Computed values

Within PBE0-D3(BJ) on r2SCAN+rVV10 geometries, the reaction Si-N + H2O → Si-OH + H-N of one molecule with one Si-N bond in amorphous phase of Hf<sub>2</sub>Si<sub>2</sub>O<sub>5</sub>N<sub>2</sub> (one 1.69 Å bond picked for low TS energy, with 3 O and 1 N on the attacked Si and 1 Si and 3 Hf on the leaving N, whose other bonds make 95°, 97° and 138° with the reacting bond) (remark: barely checked against measurements; a learned potential made the glass; other bonds change too; probably about 0.2 eV too low, to judge by coupled cluster on molecules; the search is unsure in glasses with a metal; the attacked bond doesn't fully break) is found to have a transition-state energy (relative to the free gas and the empty glass) of 0.19 eV. Within ωB97M-V/SMD//B3LYP-D4 with no outer waters, [Al(C<sub>6</sub>H<sub>5</sub>O)(H<sub>2</sub>O)<sub>5</sub>]2+ (solvent: water) (octahedral, singlet, ligand bound by 1 phenolic O; ligand, in any protonation state: phenolate) is found to have a Wiberg bond order from Al to the ligand's phenolic O of 0.54, a lowest Wiberg bond order from Al to water of 0.34 and a highest Wiberg bond order from Al to water of 0.36.